DFT results

ωB97M-V//r2SCAN+rVV10 run on amorphous SiO2 with 4.1×10¹⁴ OH/cm², reaction O-H* + Ru(cymene)(chd) → O-Ru(cymene)(chd·H)* (Ru(cymene)(chd) = (1,3-cyclohexadiene)(p-cymene)ruthenium) at a full inhibitor layer of acetic acid (bound by AcOH + OH* → C2H3O2* + H2O; 3.4 per nm²), less one molecule per cell,, 1.45 nm² surface unit cell (remark: not checked against measurements; one patch of a glass that a learned potential made; the slab has a lower form) finished: ΔE_rxn (separated reactants → adsorbed products) = -0.39 eV
r2SCAN+rVV10 run on bare Mo(110), reaction aniline → NHPh* + H* (by N-H scission), 1.12 nm² cell (remark: not checked against measurements) finished: reaction energy to the adsorbed products relative to the separated reactants (annealed surface) = -3.72 eV
rev-vdW-DF2 run on scission of surface-bound Si(CH3)3 into surface-bound Si(CH3)2 and CH3 on Cu(111) (remark: not checked against measurements) finished: reaction energy relative to isolated adsorbed species, without coadsorbate interactions = 0.82 eV
rev-vdW-DF2 run on elementary step CHCHCHCHCCHC* + * → CCHCHCHCCHC* + H* on Ru(10-11) (remark: not checked against measurements) finished: reaction energy relative to isolated adsorbed species, without coadsorbate interactions = -0.68 eV